Computed values

Within r2SCAN, an O atom (bonded to 1 Ga and 3 Zn; 3.80 Å from the defect) at an O vacancy (charge 0; the missing O was bonded to 1 In, 1 Ga and 1 Zn; nearest metals Zn at 2.2 Å, In at 2.2 Å, Ga at 2.6 Å, Zn at 3.2 Å and Zn at 3.3 Å) in a-InGaZnO₄ (low density, 5.53 g/cc) (remark: such values missed their lab check; a learned potential made the glass; it may ionize in a larger cell) is found to have a ¹⁷O QCC (C_Q) of 1.50 MHz and a ηQ of 0.52.